Simulation summary

compound, symmetry, case, method, wire-grid extinction ratio at 193 nm [dB], wire-grid transmittance at 193 nm [%]
Ca3SnTe2Br4, "R3m, no. 160", -, "Meep, on r²SCAN with the gap of HSE06", 15.2, 33
Ni2MnS3, "P-3m1, no. 164", -, "Meep, on r²SCAN with the gap of HSE06", 35.4, 27
LaIrSb3, "Pbcm, no. 57", "gap: HSE06, wavelength: 193, period: 100, width: 30, height: 150", "Meep, on r²SCAN", 19.3, 31
Y2AlTeSeBr3Cl2, "C2, no. 5", -, "Meep, on r²SCAN with the gap of HSE06", 53.4, 28
Ta2B2As, "R-3m, no. 166", -, "Meep, on r²SCAN", 25.6, 33
SrMg2InGaN4, "P42/m, no. 84", -, "Meep, on r²SCAN with the gap of HSE06", 39.3, 28
Cs4PrDy2BiSeS7, "P3m1, no. 156", -, "Meep, on r²SCAN with the gap of HSE06", 42.5, 27
pyrite-type NiS2, Pa-3, -, "Meep, on r²SCAN with the gap of HSE06", 39.2, 26
Mg2Hf2Te4IBr3, P-3m1, -, "Meep, on r²SCAN+rVV10", 47.9, 27
SiSeS, "P3221, no. 154", -, "Meep, on r²SCAN with the gap of HSE06", 50.4, 27
Y2Ti2O7, "P21, no. 4", -, "Meep, on r²SCAN with the gap of HSE06", 39.0, 25
NaPt2S3, "P-3m1, no. 164", -, "Meep, on r²SCAN with the gap of HSE06", 45.3, 27
orthorhombic PbHfO3, "Pbam, no. 55", -, "Meep, on r²SCAN with the gap of HSE06", 34.4, 20
In4GaN5, P42/mnm, "gap: G0W0, wavelength: 193, period: 100, width: 30, height: 150", "Meep, on r²SCAN+rVV10 with the gap of G0W0 from r²SCAN", 51.3, 28
NaSrCaGeN3, "C2/m, no. 12", "gap: HSE06, wavelength: 193, period: 100, width: 30, height: 150", "Meep, on r²SCAN with the gap of HSE06", 62.6, 28
K2SnH6, "Fm-3m, no. 225", -, "Meep, on r²SCAN with the gap of HSE06", 36.8, 22